Calculated properties

[r²SCAN] TiTa5C3 (space group R3), neutral Ti vacancy (VTi), 36-atom cell: density of states within about 0.4 eV of the Fermi level = 0.452 states/eV per atom
[HSE] CaPd4Bi2 (space group P42/mnm): density of states within about 0.4 eV of the Fermi level = 0.396 states/eV per atom
[HSEsol] Pt2Zn3Sn2 (space group P63/mmc): density of states within about 0.4 eV of the Fermi level = 0.226 states/eV per atom
[vdW-DF3-opt2] La4Ni3Sb8 (space group P-4m2), Bi substitutional on Sb (BiSb) (site 3 of 4), 12.5% Bi: density of states within about 0.4 eV of the Fermi level = 0.575 states/eV per atom
[GGA-PBEsol] Magnéli phase Ti6O11 (space group P-1), N substituting for O (site 3 of 11), 1 in 22: density of states within about 0.4 eV of the Fermi level = 0.487 states/eV per atom, spin polarisation near the Fermi level = 8.42 %, net spin moment of the cell = 0.794 μB, largest spin moment on one atom = 0.156 μB
[HSE] CaTiSb2 (space group R-3m), Zr substituting for Ti, 1 in 7: density of states within about 0.4 eV of the Fermi level = 0.248 states/eV per atom
[rev-vdW-DF2] Sc3NiC4 (space group Immm): density of states within about 0.4 eV of the Fermi level = 0.328 states/eV per atom
[r²SCAN] LaScPt2O8 (space group P-1): density of states within about 0.4 eV of the Fermi level = 0.502 states/eV per atom
[DFT-LDA] TiPtAl5 (space group P4/mmm): density of states within about 0.4 eV of the Fermi level = 0.503 states/eV per atom
[BLYP] YZrPSe (space group R3m): density of states within about 0.4 eV of the Fermi level = 0.362 states/eV per atom
[r²SCAN] Cr2Hf2WC5 (space group R-3m), vanadium substitutional on W, 1 in 4: density of states within about 0.4 eV of the Fermi level = 0.327 states/eV per atom, spin polarisation near the Fermi level = 36.01 %, net spin moment of the cell = 16.59 μB, largest spin moment on one atom = 2.208 μB
[HSE] TaRh (space group P4/nmm), neutral interstitial O atom (O_i), 32-atom cell: density of states within about 0.4 eV of the Fermi level = 0.595 states/eV per atom
[r²SCAN+rVV10] B2 iron monosilicide, Zn substitutional on Si (ZnSi), 1 in 16: density of states within about 0.4 eV of the Fermi level = 0.166 states/eV per atom
[HSE] LaB2C (space group R-3m): density of states within about 0.4 eV of the Fermi level = 0.226 states/eV per atom
[r²SCAN] WSi2C3 (space group P3m1), Sn substitutional on C (SnC) (next to 1 Si and 3 W), 8.33% Sn (remark: doubtful: the cells may differ in a second way, such as a distortion that only some of them made, so their differences needn't come from the stated change): density of states within about 0.4 eV of the Fermi level = 0.206 states/eV per atom
[GGA-PBEsol] In3Se (space group C2/m): density of states within about 0.4 eV of the Fermi level = 0.380 states/eV per atom
[r²SCAN+SOC] Si5C (space group P2/m), Ga substitutional on Si (GaSi) (site 3 of 5), 1 in 20: density of states within about 0.4 eV of the Fermi level = 0.144 states/eV per atom
[r²SCAN+rVV10] HfWSi (space group Pnma), Co substitutional on Si (CoSi), 1 in 8: density of states within about 0.4 eV of the Fermi level = 0.438 states/eV per atom
[SCAN] B1 indium(II) selenide, vanadium substitutional on In, 25% V: density of states within about 0.4 eV of the Fermi level = 0.431 states/eV per atom, spin polarisation near the Fermi level = 18.19 %, net spin moment of the cell = 2.933 μB, largest spin moment on one atom = 2.658 μB
[N12] ordered Zr0.5Ti0.5AsTe0.75Se0.25 (space group C2): density of states within about 0.4 eV of the Fermi level = 0.256 states/eV per atom
[HSE] AgSn2Sb3 (space group Cc), neutral Ag-on-Sn antisite (site 2 of 2), 36-atom cell: density of states within about 0.4 eV of the Fermi level = 0.228 states/eV per atom
[DFT-LDA] Rh2Au3Zn4 (space group P-3m1), neutral Rh on the Au site (RhAu) (next to 6 Rh and 8 Zn), 36-atom cell: density of states within about 0.4 eV of the Fermi level = 0.278 states/eV per atom
[r²SCAN+SOC] Ti2HfCN2 (space group P-3m1), Zr substitutional on Hf (ZrHf), 25% Zr: density of states within about 0.4 eV of the Fermi level = 0.328 states/eV per atom
[HSE] ordered Hf0.5Ti1.5Cu (space group P4mm), neutral Ti vacancy (VTi) (12-fold site), 24-atom cell: density of states within about 0.4 eV of the Fermi level = 0.616 states/eV per atom
[PBEsol+SOC] α-titanium aluminium carbide 312: density of states within about 0.4 eV of the Fermi level = 0.332 states/eV per atom
[GGA-PBEsol] Ru4Rh3Co5 (space group P3m1), Pd substituting for Ru (site 1 of 4), 25% Pd (remark: doubtful): density of states within about 0.4 eV of the Fermi level = 1.201 states/eV per atom, spin polarisation near the Fermi level = -3.42 %, net spin moment of the cell = 6.043 μB, largest spin moment on one atom = 1.738 μB
[HSE] RuPtAl4 (space group R-3m), Hg substitutional on Al (HgAl) (4-fold site), 1 in 16: density of states within about 0.4 eV of the Fermi level = 0.365 states/eV per atom
[r²SCAN+SOC] Zr4NiSi4 (space group C2/m), neutral Zr vacancy (VZr) (next to 3 Ni, 6 Si and 5 Zr), 27-atom cell (remark: doubtful: the average over energy may be far from the value at the Fermi level itself, and can even change the other way): density of states within about 0.4 eV of the Fermi level = 0.452 states/eV per atom
[r²SCAN-L] ordered HfZrMo0.75W0.25Ir (space group P-43m): density of states within about 0.4 eV of the Fermi level = 0.821 states/eV per atom, energy of mixing from HfZrMoIr and HfZrWIr in the F-43m structure = 0.273 meV/atom
[HSE] ScTi7In2C4P2 (space group Cm), close pair: density of states within about 0.4 eV of the Fermi level = 0.379 states/eV per atom
[r²SCAN] LaAu9Bi2 (space group C2/m): density of states within about 0.4 eV of the Fermi level = 0.410 states/eV per atom
[GGA-PBEsol] Nb5Se4 (space group I4/m), Hf substituting for Nb (12-fold site), 1 in 15: density of states within about 0.4 eV of the Fermi level = 0.546 states/eV per atom